{"formula": "non-crystalline In–Ga–Zn oxide with [In]:[Ga]:[Zn] = 1:1:4", "case": "Ga atom (bonded to 4 O; 3.34 Å from the defect) at interstitial H (charge -1; as H on metal; nearest metals Ga at 1.6 Å, Zn at 2.6 Å, Zn at 2.9 Å, Zn at 3.0 Å and Zn at 3.0 Å)", "xc": "DFT (r2SCAN)", "remark": "such values missed their lab check; a learned potential made the glass; usually not the lowest form at this charge", "⁷¹Ga quadrupole coupling constant (C_Q) [MHz]": -8.8, "asymmetry parameter of the nuclear quadrupole interaction": 0.68}
{"formula": "a-Si3N4 with 4.3 NH2/nm² and 4.3 NH/nm²", "case": "reaction N-H* + Ta(NMe2)5 → N-Ta(NMe2)4* + HNMe2 (Ta(NMe2)5 = pentakis(dimethylamido)tantalum), 1.16 nm² cell", "xc": "HSE06-D3(BJ)//r2SCAN+rVV10", "remark": "r2SCAN+rVV10 missed its lab check on barriers; its edge-sharing tetrahedra may be unusually reactive; one patch of a glass that a learned potential made; the slab has a lower form", "barrier height measured from the adsorbed state [eV]": 0.64, "TS energy relative to separated reactants [eV]": -0.52}
{"formula": "the reaction CH3N(CH3)CH2C(CH2)O* → CH3N(CH2)CH2C(CH2)O* + H* on Cu(111)", "xc": "r2SCAN+rVV10//rev-vdW-DF2", "remark": "the same calculation in rev-vdW-DF2 missed its lab check", "activation energy from the adsorbed reactant [eV]": 1.44}
{"formula": "intermediate in the aqueous cleavage of the Si-Cl bond of SiCl(OH)2-Cl by HF", "case": "3 further explicit waters, etchant at 1 mol/L, associative path; at this point: adduct", "xc": "B3LYP-D4/C-PCM", "distance between the central Si and the leaving Cl [Å]": 2.095, "new Si–F bond length [Å]": 1.654, "angle subtended at the central atom by the added group and the leaving group [degrees]": 94}
{"formula": "one silver atom on free-standing monolayer 1H-WS2 with a vacancy of one tungsten and three of its sulfur neighbours (cut from the upper face)", "case": "where it lands from above", "xc": "r2SCAN+rVV10", "remark": "this method missed its lab check", "height relative to the layer mid-plane (negative below) [Å]": 1.65}
{"formula": "reaction Al(N(CH3)2)3* + TiCpCl3* → Al(N(CH3)2)3Cl* + TiCpCl2* on Al-terminated Al3Ti(110)", "xc": "harmonic transition-state theory on r2SCAN+rVV10//rev-vdW-DF2", "remark": "the same calculation in rev-vdW-DF2 missed its lab check on barriers; may include the slab's own magnetism", "log10 k_fwd (s⁻¹ per site, unit coverages) at 200 °C": -0.7, "log10 k_fwd (s⁻¹ per site, unit coverages) at 300 °C": 1.3, "log10 k_fwd (s⁻¹ per site, unit coverages) at 400 °C": 2.8, "log10(k_rev/s⁻¹) at 300 °C, per site at unit coverages": -2.3}
{"formula": "AlN (wurtzite), Sc content 50% of all cation sites, adjacent basal planes filled in turn by Sc", "case": "stress-free, Al24Sc24N48 cell", "xc": "r2SCAN+rVV10", "piezoelectrically stiffened longitudinal sound velocity along the c axis [km s⁻¹]": 8.68}
{"formula": "adsorbate-free Si(100) with buckled Si-Si dimers in a p(2×2) arrangement", "case": "surface Si atom (bonded to 3 Si, and to Cl of the adsorbate; 0.3 Å below the adsorbate-free surface's top heavy atom) beside the adsorbed product of the step MoO2Cl2 → MoO2Cl* + Cl*, coverage 0.85 per nm²", "xc": "r2SCAN ΔSCF on r2SCAN+rVV10 geometries", "remark": "its lab check passed, but had no case like this; the product may have lower forms; less sure, as electrons probably drifted into a level that the hole pulls down", "Si 2p3/2 XPS binding energy referred to the vacuum level of the surface before adsorption and calibrated to a single measured peak [eV]": 105.09, "XPS chemical shift of Si 2p3/2 from the substrate component [eV]": 0.85, "final-state term of ΔEB(Si 2p3/2) relative to the substrate peak [eV]": 0.20}
{"formula": "C", "sg": "Fd-3m", "case": "vanadium at a substitutional site, charge +1, V relaxed off the site, no free-carrier scattering", "xc": "PBEsol (partly with r2SCAN force constants) + T-matrix and Boltzmann transport", "remark": "the same calculation in r2SCAN missed its lab check on dopants that give free carriers; from a small supercell, whose images affect the defect strongly", "κph (T = 300 K, n_def = 1 × 10¹⁷ cm⁻³) [W/m-K]": 2290, "lattice component of the thermal conductivity at room temperature with 1 × 10¹⁸ defects per cm³ [W/m-K]": 2130, "lattice thermal conductivity (LTC) with 1 × 10^19 defects/cm^3 at room temperature [W/m-K]": 1450, "lattice thermal conductivity (LTC) with 1 × 10^20 defects/cm^3 at room temperature [W/m-K]": 571}
{"formula": "a free-standing (-111) film of 5 cation layers cut from monoclinic (P21/c) ZrO2", "case": "with 2 × (O replaced by NH) on each face per 44 Å² cell", "xc": "one-shot HSE06 on r2SCAN+rVV10 orbitals and geometries", "remark": "this method missed its lab check; sensitive to the arrangement of H; the k-mesh can miss a band edge", "average bulk-referenced IP of the two surfaces [eV]": 6.79}
{"formula": "hydroxylated β-Ga2O3(010), with 5.8 terminal OH and 5.8 bridging OH per nm²", "case": "reaction O-H* + (O)2GaEt* → (O)3Ga* + C2H6 (later ligand exchange; following O-H* + GaEt3 → O-GaEt2* + C2H6 and then O-H* + O-GaEt2* → (O)2GaEt* + C2H6; the grafted Ga is bonded to two O and two OH of the surface), 1.37 nm² cell", "xc": "transition-state theory on HSE06-D3(BJ)//r2SCAN+rVV10", "remark": "r2SCAN+rVV10 missed its lab check on barriers", "lg(k/s⁻¹) at 100 °C": -6.9, "lg(k/s⁻¹) at 200 °C": -2.7, "lg(k/s⁻¹) at 300 °C": 0.0, "lg(k/s⁻¹) at 400 °C": 1.9}
{"formula": "bare TiN(100)", "case": "reaction [C6H5N]H* + WF6 → [C6H5N]WF5* + HF at a full inhibitor layer of aniline (bound by aniline → C6H6N* + ½ H2; 4.5 per nm²), less one molecule per cell,, 1.78 nm² cell", "xc": "rev-vdW-DF2//r2SCAN+rVV10", "remark": "not checked against measurements", "reaction energy to the adsorbed products, relative to the separated reactants [eV]": -1.21, "reaction energy from the separated reactants to the separated products [eV]": -0.70}
{"formula": "non-crystalline In–Ga–Zn oxide with [In]:[Ga]:[Zn] = 2:1:1", "case": "Zn atom (bonded to 4 O at 1.88 to 2.06 Å) (the higher in coupling of 2 such), defect-free, quenched sample 3", "xc": "LAK on r2SCAN geometries", "remark": "such values missed their lab check; a learned potential made the glass; the sign means little, as η is near 1", "nuclear quadrupole coupling constant C_Q of ⁶⁷Zn [MHz]": 21.4}
{"formula": "rutile SnO2", "sg": "P42/mnm", "case": "H on O's site", "xc": "HSE06 + a hydrogenic model with r2SCAN's band mass", "remark": "the host's gap may be too narrow; this method missed its lab check", "(+/0) CTL above the VBM [eV]": 2.84, "(+/0) CTL below the CBM [eV]": 0.03, "experiment": "SnO2 (P42/mnm): defect level below the conduction band = 50 meV (single crystal, for H, donor, after exposure to H2), defect level below the conduction band = 50 meV (single crystal, for H, donor)"}
{"formula": "CH3CHCHC adsorbed on Si-terminated C49-TiSi2(021) (axes a < c < b)", "xc": "rev-vdW-DF2", "smallest bond length between C of the adsorbate and Si of the surface [Å]": 1.87, "smallest bond length between C of the adsorbate and Ti of the surface [Å]": 2.19, "d_max(C-C) within the adsorbate [Å]": 1.53, "longest C-H bond length in the adsorbate [Å]": 1.11}
{"formula": "bixbyite In2O3", "sg": "Ia-3", "case": "N on O's site next to Sn on In's site, charge 0, on the In site with 6 O at 2.18 Å, atom: In with 1 N at 2.12 Å and 5 O at 2.17 to 2.27 Å, 2.1 Å from the defect", "xc": "r2SCAN ΔSCF", "remark": "such values missed their lab check, which had only other elements", "ΔEB(In 3d) relative to the same site in the perfect lattice [eV]": -0.31, "ΔEB(In 3d) relative to the perfect-crystal In site average [eV]": -0.30, "initial-state component of the indium 3d XPS chemical shift, referenced to the same crystallographic site in the defect-free host [eV]": -0.20, "screening contribution to the In 3d binding-energy shift with respect to the corresponding site in the pristine crystal [eV]": -0.11}
{"formula": "an isolated pair of neutral Ti and Mn atoms", "case": "lowest electronic state found, spin-unrestricted", "xc": "scalar-relativistic r2SCAN", "expectation value of S² at a separation of 0.5 Å": 3.75, "expectation value of S² at a separation of 0.6 Å": 0.76, "expectation value of S² at a separation of 0.7 Å": 0.75, "expectation value of S² at a separation of 0.8 Å": 0.75, "expectation value of S² at a separation of 0.9 Å": 0.75, "expectation value of S² at a separation of 1 Å": 0.75}
{"formula": "BBB on the γ-TiAl(110) surface terminated by Al", "xc": "optB88-vdW//rev-vdW-DF2", "remark": "the same calculation in rev-vdW-DF2 missed its lab check", "formation energy referenced to gas-phase BH3 and H2 [eV]": -2.64}
{"formula": "W(110), with half a layer of O in threefold hollows (2×1)", "xc": "r2SCAN+rVV10", "d-band center of surface-layer W relative to the Fermi level [eV]": -0.15}
{"formula": "free-standing (010) slab of polar orthorhombic (Pca21) HfO2 with 3 cation layers", "case": "polar axis c, bare", "xc": "r2SCAN+rVV10", "remark": "not checked against measurements", "bulk energy difference ΔE, parent phase minus monoclinic (P21/c) phase [meV per cation]": 44.8}
{"formula": "the gas-phase reaction TaF2(OH)3 → TaF(OH)3 + F", "xc": "ωB97M(2)//PBE0-D3(BJ)", "bond dissociation enthalpy (BDE) at 298 K [kJ/mol]": 593.2}
{"formula": "gas-phase reaction [ZnH(OEt)]2 → 2 ZnH(OEt)", "xc": "a collision-limit estimate on ωB97M-V//PBE0-D3(BJ)", "remark": "not checked against measurements", "upper bound on log10(k∞/s⁻¹) at 200 °C": 0.9, "upper bound on log10(k∞/s⁻¹) at 300 °C": 4.0, "upper bound on log10(k∞/s⁻¹) at 400 °C": 6.2}
{"formula": "rutile cell of 12 TiO2 formula units with 2 Ti replaced with Ga and 1 O atom removed", "case": "lowest arrangement found, stress-free, space group Pmm2, the ideal rutile cell's axes a ≤ b, single domain at 0 K and fixed strain", "xc": "r2SCAN+rVV10 with PBEsol's Born charges and ε∞", "remark": "this method missed its lab check; the cell is polar, so this may be a frozen ferroelectric's response; undoped rutile TiO2 comes out much too soft", "ΔD/(ε0 ΔE) along c between E = ±1 MV/cm": 227, "Pc(Ec = 1 MV/cm) − Pc(0) for a field along c [μC/cm2]": 20.05, "energy storage density at 1 MV/cm along c [J/cm³]": 7.55}
{"formula": "amorphous MoO3 with 4.1 OH per nm² (a model of molybdenum's native oxide)", "case": "MoF6 adsorbed, 1.46 nm² cell, gas at 10 Pa", "xc": "transition-state theory on optB88-vdW//r2SCAN+rVV10", "remark": "not checked against measurements; one patch of a glass that a learned potential made", "log10 θeq of the intact molecule at 250 °C, neglecting reactions": -10.9}